{"formula": "TiCuAg", "sg": "I4mm", "xc": "DFT (PBEsol)", "formation energy [eV per atom]": -0.02}
{"formula": "CuAuV2O6", "sg": "R3", "xc": "DFT (PBEsol)", "remark": "doubtful: it relaxed to a cell whose proportions differ from the given one's by over 8%", "hole mass (harmonic mean over directions) [m_e]": 1.789, "highest zone-centre vibration of the computed cell [cm⁻¹]": 716.8, "energy of mixing from CuVO3 and AuVO3 in the R-3 structure [meV/atom]": 38.18}
{"formula": "LaAgZn2", "sg": "R3m", "xc": "MACE-MPA-0 (machine-learned potential)", "lowest optical phonon at the zone centre (negative if imaginary) [cm⁻¹]": 47.26}
{"formula": "ZrVGe", "sg": "I4/mmm", "xc": "r2SCAN+rVV10", "volume [Å³ per atom]": 16.7}
{"formula": "AgGeSeF", "sg": "P4/nmm", "xc": "DFT (r2SCAN)", "electron effective mass [electron masses]": 0.60}
{"formula": "NaRuF6", "sg": "R-3", "case": "-0.5% (0001) biaxial strain", "xc": "DFT (r2SCAN)", "lowest optical phonon at the zone centre (negative if imaginary) [cm⁻¹]": 83.79}
{"formula": "InSbSTe2", "sg": "C2/m", "xc": "rVV10", "formation energy [eV per atom]": -0.30}
{"formula": "NbNiCuAl", "sg": "P63mc", "xc": "DFT (LDA)", "density of states within about 0.2 eV of the Fermi level [states/eV per atom]": 0.509}